DFT results

Q: What does HSE06 ΔSCF give for an added Al atom (bonded to 4 O at 1.74 to 1.85 Å; 1.3 Å into the orthorhombic Hf0.5Zr0.5O2 from the interface) at an O vacancy with 2 Al in place of Hf and Zr beside it (charge 0; 1.1 Å into the orthorhombic Hf0.5Zr0.5O2 from the interface) in a stack of orthorhombic Hf0.5Zr0.5O2(100) on amorphous SiO2 (remark: atoms' shifts narrowly missed their lab check; one small model of the interface; the alloy is an ordered stand-in)?
A: The core-level Al 2p binding energy (from the valence band maximum of orthorhombic Hf0.5Zr0.5O2, calibrated to one measured line) is 71.38 eV.